Computed values

Q: What does HSE06 give for rhombohedral At1 Br1 N2 Sr4 [R-3m]?
A: The calculated band gap is 2.68 eV.

Task: estimate the HSE06 result for BiSn3S6 [P21/m].
Answer: calculated band gap 0.00 eV

Task: estimate the GW (G₀W₀@r2SCAN) result for trigonal Ba1 Mg2 P2 [P-3m1].
Answer: calculated band gap 2.15 eV

Q: What does HSE06 give for LaRhAsN [P4/nmm]?
A: The calculated band gap is 0.00 eV.

Task: estimate the r2SCAN result for orthorhombic Ag2 La1 Mg1 [Amm2].
Answer: calculated band gap 0.00 eV

Task: estimate the HSE06 result for tetragonal Bi2 Eu2 K1 Rb1 [P4mm].
Answer: calculated band gap 1.19 eV

Task: estimate the HSE06 result for monoclinic Am1 Ga4 La3 O12 [Pm].
Answer: calculated band gap 3.32 eV

Task: estimate the GW (G₀W₀@r2SCAN) result for Li2SiF6 [P321].
Answer: calculated band gap 14.35 eV